Computed values

With HSE06, we obtain for a (100) slab of CaMgGa2Al (about 11 Å thick, with Ge for the outermost Al) a work function φ of 3.81 eV.
With MACE-MPA-0 (machine-learned potential), we obtain for Y4O3 [Fmmm] an atomic volume of 16.5 Å3/atom.
Calculations on the (11-20) surface of MgScCu2Ga2 [P-3m1] (6.4 Å film) with r2SCAN yield a nearest-neighbor distance averaged over all atoms of 2.559 Å, a slab thickness between the outermost nuclei of 4.753 Å and a minimum atomic pair distance r_min of 2.433 Å.
Calculations on Li substituting for Cu in TaIrCu4 [F-43m] (1 in 16) with MACE-MPA-0 (machine-learned potential) yield an energy of substitution of -0.01 eV.
With r²SCAN+SOC, we obtain for Sn substituting for Si in W2Mo4C5Si [P3m1] (1 in 4) an electronic DOS in a window of about ±0.4 eV centered on the Fermi energy of 0.377 states/eV per atom.
Calculations on Al substituting for Ge in FeB-type ZrGe (1 in 16) with r²SCAN+SOC yield an electronic DOS in a window of about ±0.4 eV centered on the Fermi energy of 0.321 states/eV per atom.
Calculations on a neutral N vacancy (site 1 of 2) in β-Si3N4 [P63/m] (28-atom cell) with r2SCAN yield a total spin magnetic moment of the cell of 0.999 μ_B and a largest local magnetic moment (spin contribution) of 0.111 μ_B.
Calculations on Zr substituting for V (site 1 of 4) in CaV4O10 [Pm] (1 in 8) with HSE12s (remark: doubtful: the result may have an error that comes from the set-up or the analysis) yield a total spin magnetic moment of the cell of 1 μ_B.
With PBEsol, we obtain for Zn substituting for Al in Pt4Pd3Al [C2/m] (1 in 4) an electronic DOS in a window of about ±0.4 eV centered on the Fermi energy of 0.981 states/eV per atom.
With PBEsol, we obtain for Au substituting for Ag (next to 6 Ag and 6 Al) in NiAg2Al5 [R3m] (1 in 8) an electronic DOS in a window of about ±0.4 eV centered on the Fermi energy of 0.428 states/eV per atom.
Calculations on B substituting for P in LaCo2SiP [I4mm] (1 in 5) with HSE06 (remark: doubtful: it relaxed to a cell whose proportions differ from the given one's by over 8%) yield an energy of substitution of 2.15 eV.
Calculations on Cd substituting for Ga (site 2 of 5) in Ga5AlAsSb5 [P3m1] (1 in 15) with SevenNet-0 (machine-learned potential) yield an energy of substitution of 0.20 eV.
Calculations on CsRbBi2O5 [P1] with evGW0@r²SCAN yield a calculated bandgap energy of 3.01 eV.
With mBJ, we obtain for CsTl3Cd2Ti2O8 [P-4] a directionally averaged hole effective mass (harmonic mean) of 1.862 m_e and a median energy of optical transitions of 7.191 eV.
With r²SCAN+SOC, we obtain for In substituting for Pd (site 2 of 3) in Pd5AuAl6 [P2/m] (1 in 20) an electronic DOS in a window of about ±0.4 eV centered on the Fermi energy of 0.242 states/eV per atom.
Calculations on the neutral F interstitial in ordered Hf0.5Ti0.5Se2 [Imma] (24-atom cell) with r2SCAN yield a maximum atomic displacement in the host lattice of 0.011 Å.
With BEEF-vdW, we obtain for LaPdNiSb2(100) surface [P4/nmm] (9.1 Å film) a work function φ of 4.23 eV.
Calculations on Al substituting for Fe in Zr3FeN [Cmcm] (1 in 6) with GAM (remark: doubtful: it includes the strain energy of another functional's geometry) yield an energy of substitution of -1.41 eV.
Calculations on Pu4SeS3 [Pm-3m] with HSEsol yield a largest local magnetic moment (spin contribution) of 5.026 μ_B.
With HSE06, we obtain for a neutral As monovacancy (site 1 of 2) in Ca8As5S [I-4] (28-atom cell, from the pure elements) (remark: doubtful: it includes the strain energy of another functional's geometry) an energy of formation of 1.06 eV.
Calculations on a neutral N self-interstitial in Al2NP [Pmn21] (32-atom cell, from the pure elements) with PBEsol yield an energy of formation of 0.35 eV.
With vdW-DF2, we obtain for Nb substituting for Ta (site 1 of 3) in a sheet of Ta5S8 (1 in 10) (remark: doubtful: it includes the strain energy of another functional's geometry) an energy of substitution of -0.52 eV.
Calculations on ilmenite-type ZnSiO3 [R-3] with PBEsol+U yield a calculated bandgap energy of 4.48 eV.
Calculations on Al2WO6 [P-31m] with HSE06 yield an a of 4.749 Å, a unit cell dimension c of 4.271 Å, a crystal density of 6.645 g cm⁻³, a nearest-neighbor distance averaged over all atoms of 1.896 Å and a minimum atomic pair distance r_min of 1.893 Å.